DFT results

Within HSE, O-vacancy defect near the interface of an amorphous HfO2 film on amorphous In2O3 (6.5 Å into the amorphous In2O3 from interface 1, total charge 0, reaction: the O vacancy + H2 → 2 H on its cations) (remark: one path at one site in one model; an end point may not be fully relaxed; more than one step, with one saddle converged; not checked against measurements) is found to have a transition-state energy, ETS, with the bare neutral site and H2 in the gas phase as the energy zero of 1.29 eV.
Within HSE06 on r2SCAN geometries, an O atom (bonded to 2 Ga and 1 Zn; 2.88 Å from the defect) at an O vacancy (charge +2; the missing O was bonded to 3 In and 1 Ga; nearest metals In at 2.2 Å, Ga at 2.4 Å, In at 2.4 Å, In at 2.6 Å and Ga at 3.4 Å) in amorphous InGaZnO4 (remark: such values missed their lab check; a learned potential made the glass) is found to have a ¹⁷O quadrupolar coupling constant C_Q of 5.67 MHz.
Within rev-vdW-DF2, the reaction CH2NH2* → CHNH2* + H* on Al-terminated Al3Ta(110) is found to have a length of the breaking C-H bond in the transition state of 1.69 angstrom, a transition-state imaginary-mode wavenumber with immobile slab atoms, sign dropped of 841 1/cm, a transition-state net Bader charge of the adsorbate of -1.58 e and a ZPE correction to Ea,fwd of -0.18 eV.
a 3-atom W cluster on β-Si3N4(0001) with 6.0 Si-H and 6.0 NH per nm² (lowest energy found, reactions with the surface allowed) was studied in GGA-PBEsol (remark: the same calculation in r2SCAN+rVV10 missed its lab check; it reacts with the surface, and a lower structure may well be missing), where its −E_form per atom of the adsorbed cluster, relative to isolated adatoms (positive = stable) equals 2.07 eV, its E_form per atom (vs. bulk metal) equals 3.16 eV and its average binding energy per atom of the supported cluster, free-atom reference (positive = bound) equals 5.98 eV.
Within rev-vdW-DF2, the bond scission of adsorbed Si3H8 that gives SiH3SiH2* and SiH3* on Si-terminated C54-type TiSi2(111) (remark: this method missed its lab check; an earlier saddle may be higher; it probably has a faster way to split) is found to have a forward activation barrier from the adsorbed reactant of 0.29 eV and a TS energy vs. gas-phase reactant of -0.51 eV.
vapor-phase BH2(NH3) splitting into neutral BH2 and NH3 fragments was studied in r2SCAN-D4//ωB97X-D3(BJ) (remark: not checked against measurements), where its bond dissociation energy at 0 K equals 1.41 eV.
Within GGA-PBEsol, Lu-doped, O-deficient tetragonal HfO2 (P42/nmc) with Lu on 6.25% of cation sites and compensating vacancies on 1.56% of O sites (0 GPa, Hf30Lu2O63 quasirandom supercell, single configuration) (remark: not checked against measurements) is found to have a mean optical dielectric constant of 5.13.
Within r2SCAN+rVV10, a surface F atom (bonded to Al of the adsorbate; 1.0 Å below the adsorbate-free surface's top heavy atom) beside reacted AlMe3 (split into C2H6AlF (with F from the slab, on F) and CH3 (on Si)) on Si(100)-(2×1):F with F–Si–Si–F dimers (surface concentration Γ = 0.85 nm⁻²) (remark: other products may be lower) is found to have an interatomic distance of the F-Al bond (substrate to adsorbate) of 1.72 angstrom.
the boron–vanadium neutral-atom pair in isolation (vs. Ecm, classical scattering on the repulsive part of V(r), lowest state found) was studied in scalar-relativistic MP2 (remark: not checked against measurements; less sure, as one determinant describes the pair poorly; far from CCSD(T), as second order isn't enough), where its diffusion cross section at 100 eV equals 1.80 Å², its diffusion cross section at 300 eV equals 1.01 Å², its diffusion cross section at 1000 eV equals 0.422 Å² and its diffusion cross section at 3000 eV equals 0.166 Å².
the aqueous half-reaction [WO2Cl2(H2O)2] + H⁺ + e⁻ ⇌ [WOCl2(OH)(H2O)2] was studied in LC-ωPBE-D3(BJ)/SMD//B3LYP-D4 with no outer waters (remark: the same calculation in ωB97M-V/SMD missed its lab check; the method's mean absolute error on like measurements is 0.44 V), where its E°_red (vs. SHE) equals 0.13 V.
Within DD-RSH-CAM, Al on B's site in zinc-blende BP (space group F-43m) is found to have a shortest Al–P separation, defect charge 0 of 2.18 angstrom and a magnitude of the Al displacement from its lattice site for defect charge 0 of 0.01 angstrom.
Within scalar-relativistic r2SCAN, the carbon–oxygen neutral-atom pair in isolation (spin treatment: unrestricted, state: lowest found) is found to have a ⟨S^2⟩ at 0.6 Å separation of 0.00, a ⟨S^2⟩ at 0.7 Å separation of 0.00, a ⟨S^2⟩ at 0.8 Å separation of 0.00, a ⟨S^2⟩ at 0.9 Å separation of 0.00 and a ⟨S^2⟩ at 1 Å separation of 0.00.
Within r2SCAN+rVV10, the ligand transfer O* + MoF6 → O-MoF5* + F*, which hands F to a top Hf atom (originally bonded to 6 O) on clean m-HfO2(-111) (surface unit cell of 1.31 nm²) is found to have a zero-point vibrational energy correction to the barrier from the adsorbed state of -0.02 eV, a ΔZPE of the transition state relative to the separated reactants of 0.03 eV, a ΔZPE_ads (before reaction) of 0.06 eV and a zero-point energy correction to the reaction energy, from separated reactants to product of 0.04 eV.
the gas-phase reaction SiH3(NEtMe) → SiH2(NEtMe) + H was studied in a collision-limit estimate on r2SCAN-D4//PBE0-D3(BJ) (remark: not checked against measurements), where its upper bound on log10(k∞/s⁻¹) at 200 °C equals -22.0, its upper bound on log10(k∞/s⁻¹) at 300 °C equals -15.2 and its upper bound on log10(k∞/s⁻¹) at 400 °C equals -10.5.
Within scalar-relativistic MP2, the zirconium–lanthanum neutral-atom pair in isolation (head-on approach along the lowest potential curve found, at the stated c.m. energy) (remark: not checked against measurements) is found to have an apsis of the collision at 30 eV of 1.517 angstrom, an apsis of the collision at 100 eV of 1.239 angstrom, an apsis of the collision at 300 eV of 0.970 angstrom, an apsis of the collision at 1000 eV of 0.708 angstrom and an apsis of the collision at 3000 eV of 0.508 angstrom.
Within r²SCAN, monoclinic NbTe2 (space group C2/m) (r2SCAN structure, axes b < c < a) (remark: without dispersion, so weakly bound layers or chains may lie too far apart) is found to have a vF (Fermi-surface average) of 3.54 ×10⁵ m/s.